DFT results

tetragonal BiPbPd (I4mm), +1% biaxial strain parallel to (001) / LDA (VWN) (remark: doubtful: it includes the strain energy of another functional's geometry) / energy relative to the unstrained cell 6.269 meV/atom
tetragonal Ni2PtCo9 (P4/mmm), +4.5% biaxial strain parallel to (001) / PBEsol (remark: doubtful) / energy relative to the unstrained cell 31.38 meV/atom
orthorhombic AgNaH2O2 (Pma2), -1.2% biaxial strain parallel to (010) / PBEsol / energy relative to the unstrained cell 0.809 meV/atom / mean in-plane stress, positive in tension -0.813 GPa
tetragonal BiNaF2Br2 (P4mm), +2% biaxial strain parallel to (001) / SevenNet-l3i5 (machine-learned potential) / energy relative to the unstrained cell 2.518 meV/atom / mean in-plane stress, positive in tension 1.007 GPa
rhombohedral InZnScO4 (R3m), sheared by +4.5% between the [0001] and [1-100] axes / PET-OMAD-S (machine-learned potential) / energy relative to the unstrained cell 4.036 meV/atom / shear stress 2.276 GPa
trigonal MoW2N3 (P3m1), +1% biaxial strain parallel to (0001) / AM05 (remark: doubtful) / energy relative to the unstrained cell 3.112 meV/atom
hexagonal SnGe3 (P-6m2), -1% biaxial strain parallel to (0001) / PBEsol / energy relative to the unstrained cell 2.458 meV/atom / mean in-plane stress, positive in tension -1.463 GPa
hexagonal SrKCO3F (P-6m2), +3% strain applied along the [0001] axis / PBEsol / energy relative to the unstrained cell 3.650 meV/atom / uniaxial stress, positive in tension 2.589 GPa
tetragonal BaNi2As2 (I4/mmm), +1.5% biaxial strain in the (001) plane / MACE-MPA-0 (machine-learned potential) / energy relative to the unstrained cell 2.213 meV/atom / mean in-plane stress, positive in tension 1.187 GPa
zinc-blende SiGe, +1.6% (110) biaxial strain, out-of-plane dimension fixed / GFN1-xTB (tight binding) / energy relative to the unstrained cell 6.337 meV/atom / mean in-plane stress, positive in tension 2.619 GPa
wurtzite AlN (P63mc), -1.5% biaxial strain in the (0001) plane / r2SCAN+rVV10 / energy relative to the unstrained cell 7.761 meV/atom / mean in-plane stress, positive in tension -7.903 GPa
cubic AlCo (P2_13), +4.5% biaxial strain parallel to (111) / EAM (force field) / energy relative to the unstrained cell 36.18 meV/atom / mean in-plane stress, positive in tension 10.69 GPa